* WOs₂B (space group Pnma, orthorhombic): DFT (PBE) magnetic moment per atom 0.00 μ_B/atom
* Rb4Mn7As6 (space group C2): r2SCAN+rVV10 mean atomic volume 24.4 A^3/atom
* CsBaAu₃Sb₂ (space group R-3m, rhombohedral): hybrid DFT (HSE06) calculated minimum direct band gap 0.31 eV
* Mn₄O₅ (space group P2₁/m, monoclinic): r2SCAN+U density 4.85 g/cm^3, E_hull (compound itself excluded from the hull) 38 meV atom⁻¹, DOS at the Fermi level 0.03 per eV per atom
* CeNi₆Si₂ (space group Cmcm, orthorhombic): DFT (r2SCAN) ΔEf -0.40 eV per atom
* Cu₂ZrF₆ (space group P-31m, trigonal): HSE06+D3 magnetic moment per atom 0.00 μ_B/atom
* Li₄MgSn₂S₇ (space group Cc, monoclinic): DFT (r2SCAN) ΔEf -1.15 eV per atom
* LuOCl (space group Pmmn): r2SCAN+D4 ΔEf -3.38 eV per atom [lab value: LuOCl (phase not stated): formation enthalpy -227 kcal/mol (298 K)]
* Cs₂FeAuCl₆ (space group I4/mmm, tetragonal): a test of r2SCAN+U+rVV10's magnetic order (no splitting calculated) mean AM spin splitting at the HSE06 level 0.000 eV
* NdThOs₃Si₃ (space group P4/nmm, tetragonal): DFT (PBEsol) density 11.78 g/cm^3, DOS at the Fermi level 0.57 per eV per atom
* NaLi₂Bi (space group Fm-3m, cubic): HSEsol calculated minimum direct band gap 1.19 eV, density 4.99 g/cm^3, E_hull (compound itself excluded from the hull) -15 meV atom⁻¹
* LiLuPtGe (space group F-43m, cubic): DFT (PBE) density 11.08 g/cm^3, E_hull (compound itself excluded from the hull) 45 meV atom⁻¹, energy of cohesion 4.59 eV per atom, DOS at the Fermi level 0.01 per eV per atom
* K2ZnPb (space group Cmcm): hybrid DFT (HSE06) calculated Eg 0.48 eV
* YNi₄Be₄ (space group I4/mmm, tetragonal): DFT (r2SCAN) magnetic moment per atom 0.00 μ_B/atom
* FeMo(SO₄)₃ (space group Pc, monoclinic): DFT (r2SCAN) (remark: the magnetic order is undecided) maximum on-site magnetic moment 3.89 Bohr magnetons, magnetization 0.11 T, E(lowest non-FM order) − E(FM) -60 meV per magnetic atom
* lithium tetrathioantimonate (Li₃SbS₄) (space group I-42d, tetragonal): a learned potential, which relaxed it where DFT didn't MLFF-relaxed volume 20.63 A^3/atom, formation energy (MLIP relaxation, no DFT) -0.897 eV per atom, energy above hull after MLIP-only relaxation 125 meV atom⁻¹
* Fe2Ga (space group I4/mcm): DFT (PBE) maximum on-site magnetic moment 2.42 Bohr magnetons, magnetization 1.40 T, spin polarization ratio at the Fermi energy (absolute value) 46 %, E(lowest non-FM order) − E(FM) 80 meV per magnetic atom
* CoMnF₆ (space group P-1, triclinic), transition: Curie: r2SCAN+U fit to orders, mean field mean-field Curie temperature from energy mapping 375 K
* SrTiF5 (space group P212121): DFT (r2SCAN) (remark: the magnetic order is undecided) maximum on-site magnetic moment 0.67 Bohr magnetons, magnetization 0.12 T
* HoOsBeB (space group P2₁2₁2₁, orthorhombic): DFT (PBE) density 11.75 g/cm^3, E_hull (compound itself excluded from the hull) -25 meV atom⁻¹, DOS at the Fermi level 0.05 per eV per atom
* Se₁₅Br₂Cl₂ (space group C2, monoclinic): hybrid DFT (HSE06) calculated Eg 1.58 eV
* Cs5AgSn4 (space group I-4m2): DFT (PBE) ΔEf -0.14 eV per atom
* silver hexathiohypodiphosphate (Ag₂PS₃) (space group C2/m, monoclinic): PET-MAD, harmonic (on a structure that the potential relaxed and DFT didn't) MLIP-predicted lowest ω_opt(Γ) (< 0 if imaginary) -13 1/cm, maximum phonon frequency at Γ from a machine-learned interatomic potential (no NAC) 546 1/cm, lowest phonon frequency at cell-doubling wavevectors from a machine-learning potential (negative if imaginary) -13 1/cm, imaginary soft-mode frequency from an ML potential (most negative value, 0 if none) -13 1/cm, maximum phonon frequency (machine-learning potential) 571 1/cm
* Cs₂GaH₄I (space group P4/nbm, tetragonal): DFT (r2SCAN) density 3.62 g/cm^3, E_hull (compound itself excluded from the hull) 22 meV atom⁻¹, energy of cohesion 2.48 eV per atom
* LiCuO2 (space group Fd-3m): r2SCAN+rVV10 maximum on-site magnetic moment 1.02 Bohr magnetons, magnetization 0.69 T, E(lowest non-FM order) − E(FM) 18.8 meV per magnetic atom
* K₂NiMnCl₆ (space group P2₁/m, monoclinic): r2SCAN+U+rVV10 density 2.92 g/cm^3, E_hull (compound itself excluded from the hull) 19 meV atom⁻¹
* V2MoN3 (space group R-3m): DFT (PBE) ΔEf -0.88 eV per atom
* silver thioaluminate (AgAlS₂) (space group P3m1, trigonal): hybrid DFT (HSE06) ΔEf -0.83 eV per atom
* NH₄NiCl₃ (space group I4/mcm, tetragonal): DFT (r2SCAN) ΔEf -0.78 eV per atom
* LiBO2 (space group I-42d): TASK excess of the minimum direct energy gap over Eg (DFT, TASK functional) 0.14 eV
* iron difluoride (FeF₂) (space group P2/m, monoclinic): r2SCAN+U+rVV10 ΔEf -2.47 eV per atom [lab value: FeF2 (TiO2 type, P42/mnm): formation enthalpy -706 kJ/mol]
* KCaP (space group F-43m, cubic): DFT (r2SCAN) density 1.99 g/cm^3, E_hull (compound itself excluded from the hull) 186 meV atom⁻¹, energy of cohesion 2.90 eV per atom